First-principles data

MoP2 (Cmc21), In substituting for Mo, 25% In
functional: MN15-L
electronic density of states near the Fermi level (within about 0.4 eV): 0.278 states/eV per atom

Sn₂Pt (P2₁/c)
functional: DFT-PBEsol
electronic density of states near the Fermi level (within about 0.4 eV): 0.407 states/eV per atom

InRh₄Hf₃ (R3̄m), neutral missing Rh atom (v_Rh) (8-fold site), 32-site supercell
functional: OFR2
electronic density of states near the Fermi level (within about 0.4 eV): 0.632 states/eV per atom

In₂Pd₄LaMg (R3̄m)
functional: DFT-r2SCAN
electronic density of states near the Fermi level (within about 0.4 eV): 0.471 states/eV per atom

Cu2AsO4 (I41/amd), neutral Cu-on-As antisite, 28-atom cell
functional: DFT-HSE06
electronic density of states near the Fermi level (within about 0.4 eV): 0.073 states/eV per atom
spin polarization near the Fermi level: -99.66 %
total spin moment ms of the cell: 8 Bohr magnetons
largest on-site spin moment: 0.715 Bohr magnetons

V₃HfC₄ (R3̄m)
functional: DFT-HSE06
electronic density of states near the Fermi level (within about 0.4 eV): 0.351 states/eV per atom

Ta₅Ba₂O₉ (P4/mmm), neutral missing Ta atom (v_Ta) (6-fold site), 32-site supercell
functional: DFT-r2SCAN
electronic density of states near the Fermi level (within about 0.4 eV): 0.123 states/eV per atom

SnZnRh₄Sc₂ (R3̄m), Li replacing Zn (Li_Zn), 1 out of 4
functional: DFT-r2SCAN
electronic density of states near the Fermi level (within about 0.4 eV): 0.216 states/eV per atom

Ag₂PdY₃ (P4/mmm)
functional: DFT (LDA)
electronic density of states near the Fermi level (within about 0.4 eV): 0.765 states/eV per atom

Mo₄V₅ (I4/mmm), neutral interstitial N atom (Nᵢ), 27-site supercell
functional: DFT (LDA)
electronic density of states near the Fermi level (within about 0.4 eV): 0.776 states/eV per atom

FeWV₂ (Fm3̄m), Nb replacing vanadium (Nb_V), 1 out of 16
functional: DFT-r2SCAN
electronic density of states near the Fermi level (within about 0.4 eV): 0.649 states/eV per atom

ScPdGa4 (P21/m)
functional: N12
electronic density of states near the Fermi level (within about 0.4 eV): 0.314 states/eV per atom

VSiSb (P4/nmm)
functional: MS1
electronic density of states near the Fermi level (within about 0.4 eV): 0.234 states/eV per atom

MoW₅Ta₂ (Pbam), neutral missing W atom (v_W) (site 2 of 3), 32-site supercell
functional: r2SCAN+SOC
electronic density of states near the Fermi level (within about 0.4 eV): 0.510 states/eV per atom

CuCaO₂ (Cmcm)
functional: DFT-PBEsol
remark: doubtful: the k-points may have missed a band edge, or a crossing of bands
electronic density of states near the Fermi level (within about 0.4 eV): 0.176 states/eV per atom

AgPd₅P (P4/mmm), Cd replacing Ag (Cd_Ag), 1 out of 4
functional: DFT-HSE06
electronic density of states near the Fermi level (within about 0.4 eV): 0.317 states/eV per atom

Ca3Pt2Rh2Ge4 (C2/m)
functional: DFT-PBEsol
electronic density of states near the Fermi level (within about 0.4 eV): 0.409 states/eV per atom

Al₂Sc₆CO (Fm3̄m), Ga replacing Al (Ga_Al), 1 out of 8
functional: DFT-r2SCAN
electronic density of states near the Fermi level (within about 0.4 eV): 0.452 states/eV per atom

Ti₂Sr₂AsSbOF₂ (I4mm), N replacing O (N_O), 1 out of 4
functional: DFT-PBEsol
electronic density of states near the Fermi level (within about 0.4 eV): 0.375 states/eV per atom

Nb3Ru5B2 (P4/mbm), neutral Nb vacancy (8-fold site), 40-atom cell
functional: DFT-PBEsol
electronic density of states near the Fermi level (within about 0.4 eV): 0.461 states/eV per atom

FeNbP (Pnma)
functional: DFT-PBEsol
electronic density of states near the Fermi level (within about 0.4 eV): 0.504 states/eV per atom

Pd2P (Fm-3m), Cu substituting for Pd, 1 in 16
functional: DFT-PBEsol
electronic density of states near the Fermi level (within about 0.4 eV): 0.621 states/eV per atom

Ni₇PdFe₄ (P1̄), neutral missing Ni atom (v_Ni) (site 1 of 4), 24-site supercell
functional: DFT-HSE06
electronic density of states near the Fermi level (within about 0.4 eV): 0.328 states/eV per atom
spin polarization near the Fermi level: -34.88 %
total spin moment ms of the cell: 36.41 Bohr magnetons
largest on-site spin moment: 3.407 Bohr magnetons

PdRh₇ (Fm3̄m), Au replacing Pd (Au_Pd), 1 out of 4
functional: vdW-DF-cx
electronic density of states near the Fermi level (within about 0.4 eV): 1.567 states/eV per atom

Mn₈Si (I4/mmm), neutral Si-on-Mn antisite defect (Si_Mn) (next to 11 Mn and 1 Si), 27-site supercell
functional: BEEF-vdW
remark: doubtful: the cells may be in different spin or electronic states, so their differences needn't come from the stated change
electronic density of states near the Fermi level (within about 0.4 eV): 1.130 states/eV per atom
total spin moment ms of the cell: 3.259 Bohr magnetons
largest on-site spin moment: 1.613 Bohr magnetons

Ga₄AuPd₃Ca₂ (C222)
functional: DFT-r2SCAN
remark: doubtful: it relaxed to a cell whose proportions differ from the given one's by over 8%
electronic density of states near the Fermi level (within about 0.4 eV): 0.438 states/eV per atom

L12 Fe3Pt (Pm-3m)
functional: HISS
remark: doubtful: the cells may be in different spin or electronic states, so their differences needn't come from the stated change
electronic density of states near the Fermi level (within about 0.4 eV): 0.629 states/eV per atom
spin polarization near the Fermi level: -73.53 %
largest on-site spin moment: 3.350 Bohr magnetons
observed: ordered moment 2.7 μB (ordered fcc, for Fe)

Mo₄W₃ (I4/mmm), neutral missing Mo atom (v_Mo) (site 2 of 2), 35-site supercell
functional: MS-PBEl
electronic density of states near the Fermi level (within about 0.4 eV): 0.556 states/eV per atom

PrLi₃Sb₂ (P3̄m1)
functional: DFT-HSE06
remark: doubtful: the run may have ended in a false, metastable or unconverged electronic or spin state
electronic density of states near the Fermi level (within about 0.4 eV): 0.457 states/eV per atom
spin polarization near the Fermi level: 77.17 %
largest on-site spin moment: 2.226 Bohr magnetons

Zn₂IrMg (I4̄m2)
functional: DFT-r2SCAN
electronic density of states near the Fermi level (within about 0.4 eV): 0.344 states/eV per atom

V₉Se₈ (P1)
functional: DFT-r2SCAN
electronic density of states near the Fermi level (within about 0.4 eV): 0.586 states/eV per atom

Pt₄TiSe₅Te₅ (P3m1)
functional: DFT (LDA)
electronic density of states near the Fermi level (within about 0.4 eV): 0.488 states/eV per atom
largest on-site spin moment: 0.000 Bohr magnetons